[HISS+SOC] VW3Rh8 (space group C2/m): DOS near EF (about ±0.4 eV) = 0.506 states/eV per atom
[r²SCAN] V2MoFe (space group P4/mmm), neutral interstitial C atom, supercell size: 32 atoms (remark: doubtful: the average over energy may be far from the value at the Fermi level itself, and can even change the other way): DOS near EF (about ±0.4 eV) = 0.626 states/eV per atom
[GGA-PBEsol] Sc3S4 (space group I4/mmm), neutral Sc vacancy (site 2 of 2), supercell size: 35 atoms: DOS near EF (about ±0.4 eV) = 0.167 states/eV per atom
[DFT-LDA] In6As5Sb (space group P-1), S at the As position (site 2 of 3), 1-in-10 replacement: DOS near EF (about ±0.4 eV) = 0.452 states/eV per atom
[GGA-PBEsol] pyrochlore Y2V2O7, Pd at the vanadium position, 1-in-8 replacement: DOS near EF (about ±0.4 eV) = 0.419 states/eV per atom, electron spin polarization in an energy window around EF = 73.40 %, total spin moment per cell = 6.267 Bohr magnetons, maximum local spin moment = 0.822 Bohr magnetons
[GGA-PBEsol] Zn2GePbAs4 (space group Fmm2): DOS near EF (about ±0.4 eV) = 0.124 states/eV per atom
[GGA-PBEsol] ScTi3Fe8 (space group R3m), Al at the Fe position (site 1 of 4), 1-in-24 replacement (remark: doubtful): DOS near EF (about ±0.4 eV) = 1.036 states/eV per atom, electron spin polarization in an energy window around EF = -6.80 %, total spin moment per cell = 27.81 Bohr magnetons, maximum local spin moment = 1.726 Bohr magnetons
[r²SCAN+SOC] TiAl5 (space group C2/m), In at the Al position (site 1 of 3), 1-in-30 replacement: DOS near EF (about ±0.4 eV) = 0.590 states/eV per atom
[r²SCAN] LuCu2O4 (space group I4_1/a), neutral O vacancy, supercell size: 28 atoms: DOS near EF (about ±0.4 eV) = 0.229 states/eV per atom, electron spin polarization in an energy window around EF = 63.03 %, total spin moment per cell = 4 Bohr magnetons, maximum local spin moment = 0.511 Bohr magnetons
[r²SCAN] ordered Ta0.5Nb0.5Pt7 (space group P4/mmm), neutral Pt vacancy (site 1 of 5), supercell size: 32 atoms: DOS near EF (about ±0.4 eV) = 0.838 states/eV per atom
[GGA-PBEsol] ordered Sr0.5Ca0.5IrSi (space group P4mm), Ni at the Ir position, 1-in-8 replacement: DOS near EF (about ±0.4 eV) = 0.511 states/eV per atom
[GGA-PBEsol] InAlBAs3 (space group Pm): DOS near EF (about ±0.4 eV) = 0.064 states/eV per atom
[GGA-PBEsol] Mg2Co3Ga (space group R-3m), Fe at the Co position, 1-in-12 replacement: DOS near EF (about ±0.4 eV) = 0.852 states/eV per atom, electron spin polarization in an energy window around EF = -51.27 %, total spin moment per cell = 15.01 Bohr magnetons, maximum local spin moment = 2.188 Bohr magnetons
[HSE] Sc6In2O (space group Fm-3m), neutral Sc vacancy, 36-atom cell: DOS near EF (about ±0.4 eV) = 0.806 states/eV per atom
[r²SCAN] Ta2Au (space group Fmmm), Zr at the Ta position, Zr doping level: 5.56%: DOS near EF (about ±0.4 eV) = 0.635 states/eV per atom
[r²SCAN] LaIrSiN (space group P4/nmm), P at the N position, 1-in-8 replacement: DOS near EF (about ±0.4 eV) = 0.277 states/eV per atom
[HSE] PtNi5Sn2 (space group I4/mmm), Ge substituting for Sn, 1 in 8: DOS near EF (about ±0.4 eV) = 0.421 states/eV per atom
[DFT-LDA] Co3Si (space group Fm-3m), neutral Si-on-Co antisite (next to 4 Co and 4 Si), supercell size: 32 atoms: DOS near EF (about ±0.4 eV) = 1.302 states/eV per atom, electron spin polarization in an energy window around EF = -52.37 %, total spin moment per cell = 21.41 Bohr magnetons, maximum local spin moment = 1.321 Bohr magnetons
[rev-vdW-DF2] AuTlSb (space group Pna2_1), neutral Tl-on-Sb antisite (site 2 of 2), supercell size: 24 atoms: DOS near EF (about ±0.4 eV) = 0.361 states/eV per atom
[GGA-PBEsol] WTi2SiC4 (space group Pm), Ge at the C position (next to 1 Si, 2 Ti and 1 W), 1-in-16 replacement: DOS near EF (about ±0.4 eV) = 0.361 states/eV per atom
[r²SCAN] TiW2NbSe8 (space group P-6m2), In at the W position, In doping level: 25%: DOS near EF (about ±0.4 eV) = 0.379 states/eV per atom
[GGA-PBEsol] ZrNbCN (space group Pmm2), neutral Zr vacancy (next to 4 C and 2 N), supercell size: 32 atoms: DOS near EF (about ±0.4 eV) = 0.326 states/eV per atom
[TM] MoPd2Au2 (space group P-3m1): DOS near EF (about ±0.4 eV) = 0.726 states/eV per atom
[r²SCAN+rVV10] Sc4NiCu2Ga (space group R-3m), neutral Ni-on-Ga antisite, supercell size: 32 atoms: DOS near EF (about ±0.4 eV) = 0.638 states/eV per atom